[r2SCAN] MnRhAsO (P4/nmm): N(E) within ~0.4 eV of EF = 0.226 states/eV per atom, largest atomic spin magnetic moment = 3.943 Bohr magnetons
[LDA] (110) ScNbCo2 surface (P4/mmm, no. 123), 8.6 Å thick film (remark: doubtful: it includes the strain energy of another functional's geometry): surface formation energy = 1.99 J m⁻²
[r2SCAN] (010) In2Al2AsSb3 surface (P1, no. 1), 8.8 Å thick film: valence band maximum below the vacuum level = 5.00 eV
[r2SCAN] CaIrPtSi2 (P4/nmm, no. 129), neutral Ca vacancy defect, 30-atom simulation cell: N(E) within ~0.4 eV of EF = 0.364 states/eV per atom